rhodium diarsenide (space group #14) by r2SCAN -> average distance from the Rh site to its 6 nearest neighbors 2.469 angstrom